DFT results

Formula, Symmetry, Case, Functional, Remark, Result
AlPGeS, P3m1, -, rev-vdW-DF2, -, formation energy -0.5 eV/atom
AlGaS3, R3m, -, vdW-DF2, doubtful, hole mass (harmonic mean over directions) 0.600 m_e
CsSnF3, R3c, -, r2SCAN, -, density 4.492 g/cm³; mean distance to the nearest neighbour 2.271 Å; lattice constant a 7.109 Å; lattice constant c 15.64 Å; mean distance from the Sn site to its 6 nearest neighbours 2.509 Å
C26H10N4, P-1, -, r²SCAN+rVV10, -, calculated band gap 0.6 eV
PdSBr, C2/m, "biaxial ε_∥ = +1.5%, (001) plane", r²SCAN+rVV10, -, "energy relative to the unstrained cell 2.433 meV/atom; mean in-plane stress, positive in tension 1.164 GPa"
PbSnSeTe, P63mc, -, vdW-DF, doubtful: it includes the strain energy of another functional's geometry, formation energy -0.3 eV/atom
Y5SbBi4, I4/m, -, vdW-DF3-opt1, -, formation energy -1.1 eV/atom
C2N2Te3, Pnma, -, r²SCAN+rVV10, -, formation energy 0.5 eV/atom
Sr2Pd3CuBi4, P-4m2, -, HSE06, -, volume 25 Å³/atom
Ba3Zn6Al3SiGe2, C2, -, PET-OMat-S (machine-learned potential), -, volume 22 Å³/atom
Mg2CdZnO4, Pm, -, PBEsol, -, shortest distance from Mg to its first shell of neighbours 1.929 Å; longest distance from Mg to its first shell of neighbours 2.024 Å
HfZrSbP, P-6m2, -, PBEsol, -, bulk modulus 128 GPa
Zn2HgS2Te, I-4m2, under 1.5 GPa, PBEsol, -, volume 23 Å³/atom
Sr3Ga3Ge2TaO14, P321, -, MACE-MPA-0 (machine-learned potential), without LO-TO splitting, highest zone-center phonon frequency 760 cm-1
Cd2SnGeP2Bi2, C2, -, PBEsol, without LO-TO splitting, highest zone-center phonon frequency 310 cm-1
Gd6Cu2ZnAg3, I4mm, -, PBEsol, -, density 9.071 g/cm³; mean distance to the nearest neighbour 3.044 Å; lattice constant a 4.988 Å; lattice constant c 21.48 Å; mean distance from the Gd site to its first shell of neighbours 3.222 Å